Task: estimate the r²SCAN+rVV10 result for a BN(0001) slab [P6_3/mmc, #194].
Answer: ionization potential 5.8 eV

Q: What does r²SCAN+rVV10 give for Y2CS [R-3m, #166]?
A: The net magnetic moment is 0.0 μB per atom.

Q: What does r²SCAN+rVV10 give for Cs3P2 [C2/c, #15]?
A: The bulk modulus is 17 GPa.

Q: What does r²SCAN+rVV10 give for an ordered MoTe1.5Se0.5(0001) slab [P3m1, #156]?
A: The semilocal electron affinity is 3.92 eV and the semilocal ionisation energy is 4.40 eV.